We ran r²SCAN+rVV10 on the band of the Si-O stretch of OH bonded to Hf and Si (one mode per cell) at the reacting site after the step Hf-O-H* + ZrCl4 → Hf-O-ZrCl3* + HCl (earlier: HfCl4 binds at O-H and loses Cl as HCl, then H2O replaces the grafted group's Cl with OH, releasing HCl (three times)) on α-cristobalite SiO2(101) with 4.9 single silanols per nm² (1.6 nm² cell) (remark: not checked against measurements; the product may have lower forms; less sure, as it couples to atoms that were held) and found that its infrared intensity per cell for polarization perpendicular to the surface is 7.4 km/mol.